Computed values

Calculations on SrRhH7 in C2 with DFT-LDA yield a magnetic moment of 0.00 μ_B/atom.
With r2SCAN meta-GGA, we obtain for beta-mercury sulfide in No. 216 a magnetic moment of 0.00 μ_B/atom.